DFT results

non-crystalline Se-Si (24 at.% Si, balance Se) was studied in r2SCAN+rVV10 (remark: a learned potential made the glass), where its density equals 3.504 g/cm³, its Young's modulus equals 10.9 GPa, its mean coordination equals 2.48, its mean bond length equals 2.305 Å and its formation energy equals -0.275 eV/atom.
Within r²SCAN, non-crystalline silicon magnesium yttrium boron oxide (Si0.59Mg0.3Y0.06B0.05O1.645) (remark: a learned potential made the glass) is found to have a static dielectric constant of 6.70.
Within r2SCAN+rVV10, non-crystalline Zr24.9Al12.8O48.6N13.7 (remark: a learned potential made the glass) is found to have a density of 4.812 g/cm³, a Young's modulus of 139 GPa, a mean coordination of the cations of 5.53, a mean bond length of 2.056 Å and a formation energy of -3.04 eV/atom.
non-crystalline Ta-Pb-O (cation ratio Ta:Pb = 77:23) was studied in r2SCAN with HSE06's shift (remark: a learned potential made the glass), where its calculated Tauc gap equals 4.34 eV and its refractive index at 633 nm equals 2.137.
Within r²SCAN, a-Co-Ni-Ta-Y (21 at.% Ni, 18 at.% Ta and 11 at.% Y, balance Co) (remark: a learned potential made the glass) is found to have a density of 10.02 g/cm³, a mean coordination of 12.0, a mean bond length of 2.683 Å and a formation energy of -0.0105 eV/atom.
non-crystalline Y-doped La2O3 (21 cation % Y) was studied in r2SCAN+rVV10 (remark: a learned potential made the glass), where its density equals 6.027 g/cm³, its Young's modulus equals 80.9 GPa, its mean coordination of the cations equals 6.24, its mean bond length equals 2.420 Å and its formation energy equals -3.67 eV/atom.
amorphous Sb15Ge13Te48Se24 was studied in r²SCAN (remark: a learned potential made the glass), where its static dielectric constant equals 25.1.
Within r²SCAN, non-crystalline Si0.676N0.324:H (29 at.% H, mass density 2.464 g cm⁻³) (remark: a learned potential made the glass) is found to have a static dielectric constant of 10.9.
non-crystalline Si-H-O (33 at.% H and 7 at.% O, balance Si, mass density 2.113 g cm⁻³) was studied in r2SCAN with HSE06's shift (remark: a learned potential made the glass; this method failed a lab check: refractive index), where its refractive index at 633 nm equals 3.348.
Within r²SCAN, a-W-Si-Mo (33 at.% Si and 22 at.% Mo, balance W) (remark: a learned potential made the glass) is found to have a density of 12.50 g/cm³, a mean coordination of 12.3, a mean bond length of 2.791 Å and a formation energy of 0.0644 eV/atom.
Within r2SCAN with HSE06's shift, amorphous Si69Al16Na15 oxide (remark: a learned potential made the glass) is found to have a calculated Tauc gap of 6.62 eV and a refractive index at 633 nm of 1.489.
Within r2SCAN with HSE06's shift, non-crystalline tin zinc silicon oxide (Sn0.55Zn0.25Si0.2O1.75) (remark: a learned potential made the glass) is found to have a refractive index at 633 nm of 1.935.